Calculated properties

PET-OMat-S (machine-learned potential) predicts that a substitutional Re impurity at the W site (Re_W) in NbWS₂Te₂ (P6̄m2, No. 187) (1 in 4) (remark: doubtful: it includes the strain energy of another functional's geometry) has an energy of substitution of 1.37 eV.
BLYP predicts that a substitutional Ga impurity at the Zn site (Ga_Zn) in MgZnO₂ (P3m1, No. 156) (1 in 9) (remark: doubtful: it includes the strain energy of another functional's geometry) has an energy of substitution of 0.67 eV.
SevenNet-0 (machine-learned potential) predicts that a substitutional Zr impurity at the Nb site (Zr_Nb) (next to 4 C and 1 N) in Nb₂Cr₂CN (P4mm, No. 99) (1 in 8) has an energy of substitution of -0.11 eV.
MACE-MPA-0+D3(BJ) (machine-learned potential) gives a substitutional Cd impurity at the Ga site (Cd_Ga) (next to 1 Ga, 2 Se and 1 Te) in Ga₃Te₂Se (C2/m, No. 12) (1 in 18) an energy of substitution of 0.21 eV.
r2SCAN+D3(BJ)-ATM predicts that Cu substituting for Cd in CdZn5STe5 (P3m1) (1 in 4) (remark: doubtful: it includes the strain energy of another functional's geometry) has an energy of substitution of 0.83 eV.
LDA gives a substitutional I impurity at the Se site (I_Se) in TaMoS₂Se₂ (P6̄m2, No. 187) (1 in 8) (remark: doubtful: it includes the strain energy of another functional's geometry) an energy of substitution of 0.28 eV.
PET-OMAD-S (machine-learned potential) predicts that a substitutional Pb impurity at the Ta site (Pb_Ta) in TaP (P6̄m2, No. 187) (1 in 18) has an energy of substitution of 5.05 eV.
WC gives Sn substituting for Bi (site 2 of 3) in PtBi2 (P31m) (1 in 18) (remark: doubtful: it includes the strain energy of another functional's geometry) an energy of substitution of -0.18 eV.
rev-vdW-DF2 predicts that a substitutional P impurity at the Te site (P_Te) in TaMoSe₃Te (P3m1, No. 156) (1 in 4) has an energy of substitution of 0.21 eV.
MACE-MPA-0 (machine-learned potential) gives a substitutional Cu impurity at the Ni site (Cu_Ni) in CoPt₂NiSi₄ (Pm, No. 6) (1 in 4) an energy of substitution of 1.28 eV.
GGA-PBEsol gives a substitutional C impurity at the N site (C_N) in CrN (I4/mmm, No. 139) (1 in 16) an energy of substitution of 1.47 eV.
r²SCAN predicts that a substitutional As impurity at the Ge site (As_Ge) in PbSiGe₂ (P4̄m2, No. 115) (1 in 16) (remark: doubtful: it includes the strain energy of another functional's geometry) has an energy of substitution of 0.17 eV.
PET-MAD-S 1.6 (machine-learned potential) predicts that Li substituting for Mg in MgIn3 (Pm-3m) (1 in 8) has an energy of substitution of -0.54 eV.
PW91 gives a substitutional W impurity at the Na site (W_Na) in NaGa₄ (I4/mmm, No. 139) (1 in 5) (remark: doubtful: it includes the strain energy of another functional's geometry) an energy of substitution of 3.17 eV.
r2SCAN+D3(BJ)-ATM gives Ca substituting for Y in MgYAg (P31m) (1 in 9) (remark: doubtful: it includes the strain energy of another functional's geometry) an energy of substitution of 0.21 eV.
RPBE predicts that a substitutional Sn impurity at the Sc site (Sn_Sc) in thortveitite-type Sc₂Si₂O₇ (1 in 10) (remark: doubtful: it includes the strain energy of another functional's geometry) has an energy of substitution of 6.86 eV.